silver cadmium aluminum telluride (AgCdAlTe3) (space group I-42d), temperature: 600, bands: hse06, carriers: electrons, doping: 19 by strained cells' levels (r2SCAN, without spin-orbit coupling) => deformation potential Ξ of the conduction band 5.7 eV
InBi (space group Fm-3m), (100) surface by r2SCAN+rVV10 => surface formation energy 0.5 J/m2
potassium lithium copper fluoride (K2LiCuF6) (space group Fm-3m) by r2SCAN+U => incompressibility 56 GPa
potassium bismuth oxide (K3BiO3) (space group P213) by DD-r2SCANH with spin-orbit coupling => energy by which the lowest direct gap exceeds the band gap with the DD-r2SCANH functional 0.02 eV